First-principles data

BeCN2 (I-42d) | HSEsol | computed band-gap energy: 5.83 eV
Ti2RuAu (P4/mmm), (110) surface, 6.4 Å film | HSE12s+SOC | computed band-gap energy: 0.00 eV
ScAgAs2, (101) film, about 11 Å thick (on the ordered crystal's own axes), with Cd for the outermost Ag | r2SCAN meta-GGA | computed band-gap energy: 0.00 eV
hexagonal SrCuGe(11-20) slab (#187), 12.5 Å thick film | r2SCAN+D3(BJ)+SOC (remark: doubtful: it includes the strain energy of another functional's geometry) | surface energy: 1.15 J m⁻²
monoclinic Pb4CdTeSSe3 (#6) | r2SCAN meta-GGA | hole effective mass m_h* harmonically averaged over directions: 0.264 mₑ
tetragonal Ca2AuGa(110) slab (#123), 10.1 Å thick film | HSE06 hybrid DFT (remark: doubtful) | WF: 2.96 eV
tetragonal Ir2CoNi(100) slab (#119), 3.6 Å thick film | PBEsol+DMFT | largest screened d-shell local moment in the paramagnetic phase: 1.365 μB | maximum equal-time d-shell moment: 1.812 μB | quasiparticle mass enhancement factor m*/m_b: 2.379
trigonal Ba3SrPt2O9 (#164), point defect Ca_Ba (9-fold site), sublattice concentration 1/6 | PET-OMAD-S (machine-learned potential) | energy of substitution: 0.70 eV
tetragonal Hf5MoRu4(101) slab (#123), 12.6 Å thick film | r2SCAN meta-GGA | computed band-gap energy: 0.00 eV
tetragonal Sr5AgZn4 (#123) | PET-OMAD-S (machine-learned potential) | softest optical mode frequency at q = 0 (negative if unstable): 36.98 cm-1
tetragonal TiTaGe(001) slab (#139), 7.1 Å thick film | r2SCAN meta-GGA | average nearest-neighbor distance ⟨d_NN⟩: 2.687 Å | extent of the slab's atomic coordinates along the surface normal: 4.471 Å | shortest interatomic contact: 2.684 Å
WCo3Ni4 (I4/mmm), Fe substituting for Co (next to 4 Co and 8 Ni), 1 in 12 | vdW-DF2 | density of electronic states g(E) within roughly 0.4 eV on either side of the Fermi level: 1.126 states/eV per atom | spin polarisation near the Fermi level: -29.98 % | net μ_spin per cell: 17.58 μB | maximum local spin moment: 2.623 μB
orthorhombic ordered W0.5Mo0.5S0.5Se1.5 (#26) | r2SCAN meta-GGA | effective mass of electrons: 0.74 mₑ
cubic Cr2Pt6B(111) slab (#225), 13.8 Å thick film | GGA-PBEsol | magnetic moment: 0.74 Bohr magnetons per atom
Ca3Pd2Au, (110)-oriented film, with a thickness of about 7 Å | r2SCAN meta-GGA | density of electronic states g(E) within roughly 0.2 eV on either side of the Fermi level: 0.293 states/eV per atom
cubic TiCoNiCu (#216), point defect Pt_Ni, sublattice concentration 1/8 | DFT-LDA (remark: doubtful: it includes the strain energy of another functional's geometry) | energy of substitution: -0.57 eV